compound & space group & case & method & remark & result \\
\hline
amorphous InGaZnO_x (In/Ga/Zn molar ratio 5/1/6) & - & O atom (bonded to 3 In and 1 Zn; 2.85 Å from the defect) at interstitial H (charge -1; as H on metal; nearest metals Zn at 1.9 Å, In at 2.0 Å, In at 2.2 Å, Zn at 3.2 Å and Ga at 3.3 Å) & HSE06 on r2SCAN geometries & such values missed their lab check; a learned potential made the glass; usually not the lowest form at this charge & quadrupole coupling C_Q of ¹⁷O 2.68 MHz \\
porous OSG (SiCOH) network of composition Si$_{27}$C$_{18}$O$_{45}$H$_{54}$ with three Si atoms for every two methyl groups & - & reaction Si-CH3 + HCl → Si-Cl + CH4 of one molecule with one Si-CH3 bond, representative scissile bond of 1.83 Å, attacked Si center bearing 3 O and 1 C, departing C bearing 3 H and 1 Si, angled 110°, 111° and 111° from that bond & r2SCAN+rVV10 & barely checked against measurements; the glass is a bond-switching model; probably about 0.2 eV too low, to judge by coupled cluster on molecules & transition-state energy (relative to the free gas and the empty glass) 1.62 eV; activation barrier (from the molecule's lowest state beside the bond) 2.01 eV \\
nitrogen substituting for oxygen in amorphous indium gallium oxide with In:Ga = 3:1 & - & on a host O site, original nearest neighbours Ga (1.89 Å), Ga (1.98 Å), In (2.15 Å) and In (2.45 Å) & r²SCAN & a learned potential made the glass; not checked against measurements, and a related check on crystals missed; a single hole may be bound too weakly; one site in one model & transition level below conduction band (+1/0) 0.02 eV; transition level below conduction band (0/-1) 0.41 eV; transition level above valence band (+1/0) 1.24 eV; transition level above valence band (0/-1) 0.85 eV \\
defect complex of an oxygen vacancy and an added nitrogen atom near the a-SiO$_{2}$/a-InGaZnO$_{4}$ heterointerface (model 2) & - & z = 1.8 Å into amorphous SiO$_{2}$, with z = 0 at interface 2 & HSE06 & one site in one model; this method missed its lab check & isotropic N-14 hyperfine coupling of the atom with the most spin (charge state +3) 46.5 MHz \\
surface reaction IrF$_{6}$_ads → IrF$_{5}$_ads + F_ads on Ir(111) with 11.6 × 10¹⁴ cm⁻² of preadsorbed Al & - & slab area 1.03 × 10⁻¹⁴ cm² per cell & harmonic transition-state theory on rev-vdW-DF2 & this method missed its lab check on clean surfaces' barriers; the surface itself rearranges; an adsorbed state may be short-lived; it may split as it lands; the search may have missed a lower arrangement of the layer; no saddle was found on the path; may be too fast, as any rise to the separated fragments isn't counted; further bonds break past the saddle & log10 of the forward rate constant in s⁻¹ (200 °C) 13.0; log10 of the forward rate constant in s⁻¹ (300 °C) 13.1; log10 of the forward rate constant in s⁻¹ (400 °C) 13.1 \\
amorphous InGaZnO4 (cooled at 3 K/ps) & - & Zn atom (bonded to 4 O; 3.32 Å from the defect) at interstitial H (charge -1; as H on metal; nearest metals Zn at 1.6 Å, Zn at 1.7 Å, Ga at 2.7 Å, In at 2.9 Å and In at 3.3 Å) & r²SCAN & not checked against measurements; a learned potential made the glass; usually not the lowest form at this charge; without the cell's charged background, about 0.2 eV higher per unit of positive charge; with the core hole its sign may differ & initial-state Zn 1s binding-energy shift (relative to its element's mean in the defect-free film) 0.23 eV; initial-state Zn 1s binding-energy shift (relative to the same atom without the defect) 0.12 eV \\
aluminum & Fm$\bar{3}$m & freestanding [110]-oriented nanowire, 1.47 nm in diameter,, 30 atoms in one repeat length & RPBE on rescaled r2SCAN geometries & - & density of states at the Fermi level 0.333 states/(eV atom) \\
AlN(0001) with every outermost Al atom capped, 75% by NH$_{2}$ and 25% by NH$_{3}$ & - & reaction N-H* + MoO2(acac)2 → N-MoO2(acac)* + Hacac (MoO2(acac)2 = bis(acetylacetonato)dioxomolybdenum), 1.00 nm² of surface per supercell & rev-vdW-DF2//r2SCAN+rVV10 & not checked against measurements; the polar slab has an unscreened field & reaction energy (from the separated reactants to the separated products, with the surface annealed) 0.05 eV \\
sinoite (disilicon dinitride oxide) & - & Al$_\text{i}$ center, in the lowest-energy configuration along its migration path & r²SCAN & not checked against measurements & relaxation volume (charge +1, Fermi level at the valence band top) 10.2 Å³; relaxation volume (charge +1, Fermi level at the conduction band bottom) 20.9 Å³ \\
Ru(0001) with O preadsorbed in 25% of the hcp hollows (2×2) after an uptake of 4.0 × 10¹⁴ F atoms/cm² & - & removal of one surface atom as RuF(g), periodic surface cell, 1.01 nm² in area & rev-vdW-DF2//r2SCAN+rVV10 & not checked against measurements; an upper bound & removal energy (at the easiest site found, with any ligands taken from the surface) 7.60 eV \\
HfF4(100) with one added HfF4 unit & - & reaction HfCl* + F* + SiCl4(g) → HfCl2* + SiFCl3(g) at the added Hf atom (originally bonded to 6 F), 1.52 nm² cell & r2SCAN+rVV10 & not checked against measurements & reaction energy of the ligand's uptake -0.27 eV \\
Cu & Fm-3m & solute Al on the (111) surface, unreconstructed, with the A step (close-packed, with a square microfacet), on the vicinal (557) surface with terraces 12.4 Å wide, one Al per 7.6 Å of step, with Al in place of a step-edge Cu atom & PBEsol & converged only to about 0.04 eV & change in the work function from the clean surface's 0.04 eV \\
gas-phase reaction CH3N(CH3)CH2CHCH2 → N(CH3)2 + CH2CHCH2 & - & - & PBE0-D3(BJ) & not checked against measurements & reaction enthalpy at 298 K 250.0 kJ/mol; reaction entropy at 298 K and 1 bar 185 J/(mol K) \\
hydrolysis of Si(OSiH$_{3}$)F$_{2}$–OSiH$_{3}$ (a cluster mimicking SiO$_{2}$) at the Si–O bond promoted by H$_{2}$SO$_{4}$(aq) & - & reactants plus 3 explicit H2O, preformed etchant complex conc. 1 M, associative mechanism & r2SCAN-D4/SMD//B3LYP-D4 & this method missed its lab check & Gibbs energy of the reactant complex relative to the separated reactants (25 °C) 31.3 kJ/mol; Gibbs energy of the first transition state relative to the separated reactants (Si-O forms, 25 °C) 55.9 kJ/mol; Gibbs energy of the first intermediate relative to the separated reactants (adduct, 25 °C) 45.6 kJ/mol; Gibbs energy of the second transition state relative to the separated reactants (2 H transfers, 25 °C) 45.0 kJ/mol; Gibbs energy of the second intermediate relative to the separated reactants (adduct, 25 °C) 48.7 kJ/mol; Gibbs energy of the third transition state relative to the separated reactants (Si-O breaks, 25 °C) 58.6 kJ/mol \\
SiPh(OMe)3 adsorbed on amorphous Al2O3 with 7.2 OH per nm² & - & non-dissociative adsorption, θ = 0.45 nm⁻² & HSE06-D3//r2SCAN+rVV10 & not checked against measurements; one small patch, and a learned potential made the glass; the surface is metastable, as it has a lower form & adsorption energy (negative if bound) -1.71 eV \\
the reaction CH2CNCH* → CH2CNC* + H* on Al-terminated RuAl(100) & - & - & rev-vdW-DF2 & the program warned about an electronic state; the barrier may be far too high, as the path may not begin at the reactant's lowest pose & C-H distance in the transition state (breaking bond) 1.76 Å; magnitude of the transition state's imaginary frequency (rigid slab) 592 cm-1; net Bader charge on the adsorbate in the transition state -1.83 e; zero-point correction to the forward barrier -0.16 eV \\
reaction 4 IrSi(s) + IrH(PF3)4(g) → Ir3Si(s) + 2 IrP2(s) + 3 SiF4(g) + 1/2 H2(g) & - & - & rev-vdW-DF2 & this method missed its lab check, putting depositions too far uphill & electronic reaction energy -8.66 eV; reaction free energy with each gas at 1 bar (200 °C) -10.08 eV; reaction free energy with each gas at 1 bar (300 °C) -10.34 eV; reaction free energy with each gas at 1 bar (400 °C) -10.60 eV \\
3-hexyne adsorbed on dried amorphous SiO2, with strained, exposed Si and 1.4 free OH per nm² & - & coverage 0.69 per nm², intact & HSE06-D3//r2SCAN+rVV10 & the same calculation in r2SCAN+rVV10 missed its lab check; one small patch, and a learned potential made the glass; the surface is metastable, as it has a lower form; at best metastable, as a reacted form is lower in r2SCAN+rVV10 & adsorption energy (negative if bound) -0.90 eV \\
gas-phase reaction AlH3(NEtMe2) + HF → AlH2F(NEtMe2) + H2 & - & - & ωB97M-V//PBE0-D3(BJ) & not checked against measurements; the reactants first form a complex; the barrier from the reactants' complex may be much higher & activation enthalpy at 298 K (one step, from separated reactants) -2.9 kJ/mol; Gibbs energy of activation at 298 K and 1 bar (one step, from separated reactants) 42 kJ/mol; Gibbs energy of activation at 500 K and 1 bar (one step, from separated reactants) 73 kJ/mol; Gibbs energy of activation at 700 K and 1 bar (one step, from separated reactants) 105 kJ/mol \\
bare InP (110) substrate & - & surface In atom (bonded to 2 P, and to 2 O of the adsorbate; 0.2 Å below the adsorbate-free surface's top heavy atom) beside reacted O3 (split into 3 × O (on In and P)), adsorbed at an areal density of 0.68/nm² & PBEsol ΔSCF on r2SCAN+rVV10 geometries & its lab check passed, but had no case like this; its calibration, in a metal, may not carry over; other products may be lower & core-level In 3d5/2 binding energy (from the vacuum level of the adsorbate-free surface, calibrated to one measured line) 449.47 eV \\
Al$_{3}$Os$_{2}$ & I4/mmm & - & PBEsol + Boltzmann transport & the same calculation in r2SCAN missed its lab check & phonon-limited resistivity at 673 K (along a) 26.0 μΩ cm; phonon-limited resistivity at 673 K (along c) 109 μΩ cm; phonon-limited resistivity at 673 K (averaged over directions) 34.8 μΩ cm \\
anatase TiO2 with 4 Zr for Ti in 8 formula units & - & one quasi-random cell, stress-free, space group P21, the ideal anatase cell's axes a ≤ b & LDA & not checked against measurements & lattice constant a 3.836 Å; lattice constant b 3.836 Å; lattice constant c 10.123 Å; volume per formula unit 37.21 Å³; largest deviation of a cell angle from 90° 1.4 degrees \\
Si(100)-2×1 saturated with one OH and one H per dimer (OH groups aligned on one side of the row) & - & band of the rock of CH2 bonded to C and N (mixed with the rock of CH3 bonded to C; the lower in wavenumber of 2 such; 3 modes per cell) at the reacting site after the step O-H* + Hf(NEtMe)4 → O-Hf(NEtMe)3* + HNEtMe, computational cell 1.2 nm² in area & r2SCAN+rVV10 & the product may have lower forms & harmonic wavenumber of the band's lowest mode 795 cm-1; harmonic wavenumber of the band's highest mode 812 cm-1 \\
HF$_{2}$⁻-induced splitting of the Si–N bond of the water-solvated silicon nitride cluster SiF$_{3}$-N(SiH$_{3}$)$_{2}$ & - & associative pathway, 3 additional explicit waters, etchant concentration 1 mol/L & DLPNO-CCSD(T)/CBS//B3LYP-D4 plus ωB97M-V/SMD solvation & this method missed its lab check; in ωB97M-V/SMD it lies below a neighboring minimum, so is no barrier from that side & Gibbs energy of the first transition state relative to the separated reactants (Si-F forms and H transfer, 25 °C) 31.0 kJ/mol \\
fluorite-type Sn$_{2}$Pt & - & r2SCAN lattice parameters and atomic positions & r2SCAN + Boltzmann transport with a constant mean free path & not checked against measurements & transverse orbital magnetoresistance Δρ/ρ (averaged over three axes, with field times mean free path at 100 T nm) 0.99 %; transverse orbital magnetoresistance Δρ/ρ (averaged over three axes, with field times mean free path at 1000 T nm) 33 %; longitudinal orbital magnetoresistance Δρ/ρ (averaged over three axes, with field times mean free path at 100 T nm) 0.48 %; longitudinal orbital magnetoresistance Δρ/ρ (averaged over three axes, with field times mean free path at 1000 T nm) 8.2 % \\
cyclic C(CHCH$_{3}$)CHCH(O)CHCHCH adsorbed on the Mo(111) surface & - & - & r2SCAN+rVV10//rev-vdW-DF2 & the same calculation in rev-vdW-DF2 missed its lab check & formation energy (against CH4(g), H2O(g) and H2(g)) 6.15 eV \\
4H-SiC & P63mc & interstitial N next to interstitial O, in its lowest form at each charge & HSE06 & not checked against measurements & lowest principal value of the elastic dipole (positive if it expands the crystal) (charge +1, Fermi level at the valence band top) 10.4 eV; middle principal value of the elastic dipole (positive if it expands the crystal) (charge +1, Fermi level at the valence band top) 15.3 eV; highest principal value of the elastic dipole (positive if it expands the crystal) (charge +1, Fermi level at the valence band top) 49.7 eV \\
titanium nitride & Fm$\bar{3}$m & cobalt diffusion via vacancies, replacing nitrogen, with a nitrogen-site vacancy as its partner & RPBE on r2SCAN geometries & the same calculation in r2SCAN missed its lab check & activation energy of diffusion at a fixed vacancy concentration 2.26 eV \\
calcium-doped tetragonal ZrO$_{2}$ (space group P42/nmc) with Ca on 6.25% of its cation sites and compensating vacancies on 3.12% of its O sites & - & on a (001) polar-phase template at -2% epitaxial strain, in its own energetically favored orientation, one Zr$_{30}$Ca$_{2}$O$_{62}$ quasirandom configuration & r2SCAN+rVV10 & - & mean Born effective charge of Ca 2.52 e; mean Born effective charge of Zr 5.41 e; mean Born effective charge of O -2.70 e \\
La_Hf at the 180° domain wall on (010) in polar orthorhombic Hf$_{0.5}$Zr$_{0.5}$O$_{2}$ (space group Pca2_1) & - & with the tetragonal pattern kept and the polar layers in register, cations ordered in planes that alternate along c, at -2% biaxial strain across the polar axis, charge -1, defect at (0, 0, 0) of the non-polar parent's cell, one defect per 53 Å² of wall & r2SCAN+rVV10 & - & shortest bond of La (at its best place at the wall) 2.28 Å; Bader charge of La (at its best place at the wall) 2.13 e; shortest bond of La (in its preferred domain) 2.21 Å; Bader charge of La (in its preferred domain) 2.13 e \\
reaction Mo(Cp)* + H* → Mo* + CpH* on Mo/Si-terminated tetragonal MoSi2(110) & - & - & rev-vdW-DF2 & the saddle has no imaginary mode on a rigid slab; the saddle is only one stage's, and another may be higher; DFT didn't follow the whole path & Mo-C distance in the transition state (breaking bond) 3.13 Å; C-H distance in the transition state (forming bond) 1.11 Å; net Bader charge on the adsorbate in the transition state -0.31 e; zero-point correction to the forward barrier 0.09 eV \\
a-InGaO (In:Ga = 1:2) & - & O atom (bonded to 1 In and 2 Ga at 1.85 to 2.09 Å), quenched, defect-free, sample ID 2 & HSE06 on r2SCAN geometries & such values missed their lab check; a learned potential made the glass & quadrupole coupling C_Q of ¹⁷O 6.06 MHz \\